DFT results

gas-phase ion-pair formation e⁻ + (COF)2 → FCO⁺ + FCO⁻ (much stretched) + e⁻, parent molecule: oxalyl fluoride
functional: CCSD(T)//ωB97X-D3(BJ)
remark: not checked against measurements
0 K thermochemical limit for the reaction: 10.59 eV

gas-phase dissociative ionization e⁻ + MgCl(NHMe) → MgCl⁺ + NHMe + 2 e⁻
functional: PBE0-D3(BJ)//ωB97X-D3(BJ)
remark: not checked against measurements
0 K thermochemical limit for the reaction: 10.73 eV

dissociative attachment process e + MoH2F2 → F⁻ + MoH2F in the gas phase
functional: B2GP-PLYP-D3(BJ)//ωB97X-D3(BJ)
remark: not checked against measurements; a ground state's spin is unsure
0 K thermochemical limit for the reaction: 2.02 eV

the gas-phase dissociative ionization e⁻ + AsOI2 → AsI2⁺ + O + 2 e⁻
functional: CCSD(T)//ωB97X-D3(BJ)
remark: not checked against measurements
0 K thermochemical limit for the reaction: 11.47 eV

the gas-phase dissociative ionization e⁻ + AlMe(vinyl) → Al(vinyl) + CH3⁺ + 2 e⁻
functional: PBE0-D3(BJ)//ωB97X-D3(BJ)
remark: not checked against measurements
0 K thermochemical limit for the reaction: 11.95 eV

the gas-phase dissociative ionization e⁻ + SnI2 → SnI + I⁺ + 2 e⁻
functional: ωB97M-V//ωB97X-D3(BJ)
remark: not checked against measurements
0 K thermochemical limit for the reaction: 12.84 eV

dissociative electron attachment to gas-phase PtCl2(CO) producing PtCl2⁻ and CO
functional: B2GP-PLYP-D3(BJ)//ωB97X-D3(BJ)
remark: not checked against measurements
0 K thermochemical limit for the reaction: -1.76 eV

gas-phase electron-impact dissociative ionization SnH3Br + e⁻ → Br⁺ + SnH3 + 2e⁻
functional: PBE0-D3(BJ)//ωB97X-D3(BJ)
remark: not checked against measurements
0 K thermochemical limit for the reaction: 15.14 eV

gas-phase dissociative ionization e⁻ + cyclohexene → C6H9⁺ (SMILES [CH]1C=CCCC1) + H + 2 e⁻
functional: CCSD(T)//ωB97X-D3(BJ)
0 K thermochemical limit for the reaction: 10.60 eV

dissociative attachment process e + WSCl3 → Cl⁻ + WSCl2 in the gas phase
functional: CCSD(T)//ωB97X-D3(BJ)
remark: not checked against measurements; some of this molecule's thresholds have a large triples correction; a ground state's spin is unsure
0 K thermochemical limit for the reaction: 0.24 eV

the gas-phase dissociative ionization e⁻ + SiH3(hfac) → SiH3 + hfac⁺ (rearranged) + 2 e⁻, hfac: hexafluoroacetylacetonato
functional: B2GP-PLYP-D3(BJ)//ωB97X-D3(BJ)
remark: not checked against measurements
0 K thermochemical limit for the reaction: 14.24 eV

gas-phase dissociative electron attachment e⁻ + PhCF3 → C7H4F3⁻ (SMILES FC(F)(F)c1[c]cccc1) + H, parent molecule: trifluoromethylbenzene
functional: B2GP-PLYP-D3(BJ)//ωB97X-D3(BJ)
remark: not checked against measurements
0 K thermochemical limit for the reaction: 3.11 eV

gas-phase ion-pair formation e⁻ + AlH3(SMe2) → AlH2(SMe2)⁺ + H⁻ + e⁻
functional: PBE0-D3(BJ)//ωB97X-D3(BJ)
remark: not checked against measurements
0 K thermochemical limit for the reaction: 8.45 eV

ClCO⁺ + H + 2e⁻ channel in electron ionization of gaseous HCOCl
functional: B2GP-PLYP-D3(BJ)//ωB97X-D3(BJ)
remark: not checked against measurements
0 K thermochemical limit for the reaction: 12.08 eV

gas-phase dissociative ionization e⁻ + TiCl3(SMe) → TiCl3 + SMe⁺ + 2 e⁻
functional: CCSD(T)//ωB97X-D3(BJ)
remark: not checked against measurements; some of this molecule's thresholds have a large triples correction
0 K thermochemical limit for the reaction: 12.09 eV

gas-phase electron-impact dissociative ionization SnCl3I + e⁻ → Cl⁺ + SnCl2I + 2e⁻
functional: ωB97M-V//ωB97X-D3(BJ)
remark: not checked against measurements
0 K thermochemical limit for the reaction: 16.48 eV